Simulation summary

crystal; symmetry; case; functional; result
hexagonal Fe2Ni7; P-62m, No. 189; under biaxial strain of -2.4% in the (10-10) plane; PBEsol+DMFT; "largest lasting magnetic moment of any d shell in the paramagnetic regime 2.329 Bohr magnetons; largest equal-time local magnetic moment of any d shell 2.636 Bohr magnetons"
trigonal Zr2Nb3CrN6; P3m1, No. 156; -; PBEsol+DMFT; "largest lasting magnetic moment of any d shell in the paramagnetic regime 1.975 Bohr magnetons; largest equal-time local magnetic moment of any d shell 2.493 Bohr magnetons"
Ti3NiS6; R-3; -3% uniaxial strain along [1-100]; PBEsol+DMFT; "largest lasting magnetic moment of any d shell in the paramagnetic regime 0.307 Bohr magnetons; largest equal-time local magnetic moment of any d shell 1.506 Bohr magnetons; ratio of the quasiparticle effective mass to the band mass 1.434"
orthorhombic VNi2Si3; Fmmm, No. 69; -; PBEsol+DMFT; "largest lasting magnetic moment of any d shell in the paramagnetic regime 0.737 Bohr magnetons; largest equal-time local magnetic moment of any d shell 2.037 Bohr magnetons; ratio of the quasiparticle effective mass to the band mass 1.614"
rhombohedral Nb3CrN4; R-3m, No. 166; constrained to the Hf3CrN4 lattice; PBEsol+DMFT; "largest lasting magnetic moment of any d shell in the paramagnetic regime 2.352 Bohr magnetons; largest equal-time local magnetic moment of any d shell 2.722 Bohr magnetons"
hexagonal Ni7Ge; P-6m2, No. 187; under biaxial strain of +3.6% in the (0001) plane; PBEsol+DMFT; "largest lasting magnetic moment of any d shell in the paramagnetic regime 0.358 Bohr magnetons; largest equal-time local magnetic moment of any d shell 1.044 Bohr magnetons; ratio of the quasiparticle effective mass to the band mass 2.076"
tetragonal Ba2FePtN; P4/mmm, No. 123; at p = 4 GPa; PBEsol+DMFT; "largest lasting magnetic moment of any d shell in the paramagnetic regime 2.806 Bohr magnetons; largest equal-time local magnetic moment of any d shell 2.953 Bohr magnetons"
hexagonal cobalt monoboride (CoB); P-6m2, No. 187; -; PBEsol+DMFT; "largest lasting magnetic moment of any d shell in the paramagnetic regime 0.102 Bohr magnetons; largest equal-time local magnetic moment of any d shell 1.405 Bohr magnetons; ratio of the quasiparticle effective mass to the band mass 1.288"